DFT results

According to DFT-PBEsol, ZrHf2C3 in P-3m1 has an average volume per atom of 12 A^3/atom. According to MACE-MPA-0 (machine-learned potential), Ru2Co2PdSi10 in R3m has an average volume per atom of 14 A^3/atom. According to DFT-PBEsol, Ti$_2$RhCu in P4/mmm has an average volume per atom of 14 A^3/atom. At the LAK level, ScInN$_2$ in P4/mmm shows an average volume per atom of 12 A^3/atom.